First-principles data

gas-phase ion-pair formation e⁻ + MoMe → Mo⁺ + CH3⁻ + e⁻ by B2GP-PLYP-D3(BJ)//ωB97X-D3(BJ) (remark: not checked against measurements) → thermochemical onset at 0 K 9.12 eV
the gas-phase dissociative ionization e⁻ + Ru(O2CH)3 → Ru(O2CH)2 + O2CH⁺ (rearranged) + 2 e⁻ by r2SCAN-D4//ωB97X-D3(BJ) (remark: not checked against measurements) → thermochemical onset at 0 K 11.12 eV
gas-phase dissociative electron attachment e⁻ + EtNH2 → C2H5 + NH2⁻, parent molecule: ethylamine by ωB97M-V//ωB97X-D3(BJ) (remark: not checked against measurements) → thermochemical onset at 0 K 2.92 eV
gas-phase dissociative ionization e⁻ + SiF2(OMe) → SiF2⁺ + OCH3 + 2 e⁻ by B2GP-PLYP-D3(BJ)//ωB97X-D3(BJ) (remark: not checked against measurements) → thermochemical onset at 0 K 13.55 eV
the gas-phase dissociative electron attachment e⁻ + RhCp(CO)(NMe3) → Rh(CO)(NMe3) + Cp⁻ by PBE0-D3(BJ)//ωB97X-D3(BJ) (remark: not checked against measurements) → thermochemical onset at 0 K 1.23 eV
reaction MnH(CO)3(g) + e⁻ → MnH(CO)2⁺(g) + CO(g) + 2e⁻ by r2SCAN-D4//ωB97X-D3(BJ) (remark: not checked against measurements; a ground state's spin is unsure) → thermochemical onset at 0 K 8.86 eV
appearance of O⁺ from gaseous POF2 under electron impact (co-products: PF2 + 2 e⁻) by PBE0-D3(BJ)//ωB97X-D3(BJ) (remark: not checked against measurements) → thermochemical onset at 0 K 18.89 eV
gas-phase dissociative electron attachment e⁻ + TiCl4(SMe2) → TiCl4⁻ + Me2S by B2GP-PLYP-D3(BJ)//ωB97X-D3(BJ) (remark: not checked against measurements) → thermochemical onset at 0 K -2.04 eV
gas-phase ion-pair formation e⁻ + SrMe → Sr⁺ + CH3⁻ + e⁻ by CCSD(T)//ωB97X-D3(BJ) (remark: not checked against measurements) → thermochemical onset at 0 K 6.96 eV
the gas-phase dissociative electron attachment e⁻ + CoH(CO)2 → Co(CO)2 + H⁻ by CCSD(T)//ωB97X-D3(BJ) (remark: not checked against measurements) → thermochemical onset at 0 K 1.27 eV
dissociative electron attachment to gas-phase As(O)H yielding AsH⁻ + O by r2SCAN-D4//ωB97X-D3(BJ) (remark: not checked against measurements) → thermochemical onset at 0 K 3.51 eV
gas-phase electron-impact dissociative ionization e + ZnFCl → ZnCl⁺ + F + 2e by r2SCAN-D4//ωB97X-D3(BJ) (remark: not checked against measurements) → thermochemical onset at 0 K 14.25 eV
gas-phase dissociative electron attachment e⁻ + AlCl(SMe) → AlCl + SMe⁻ by PBE0-D3(BJ)//ωB97X-D3(BJ) (remark: not checked against measurements) → thermochemical onset at 0 K 0.20 eV
dissociative electron attachment to gas-phase MoCl3 yielding MoCl2⁻ + Cl by r2SCAN-D4//ωB97X-D3(BJ) (remark: not checked against measurements) → thermochemical onset at 0 K 1.71 eV
dissociative electron attachment to gas-phase BeBr2 yielding BeBr⁻ + Br by ωB97M-V//ωB97X-D3(BJ) (remark: not checked against measurements) → thermochemical onset at 0 K 3.52 eV
the gas-phase dissociative ionization e⁻ + NiCl2(C2H4) → NiCl(C2H4)⁺ + Cl + 2 e⁻ by ωB97M-V//ωB97X-D3(BJ) (remark: not checked against measurements) → thermochemical onset at 0 K 11.29 eV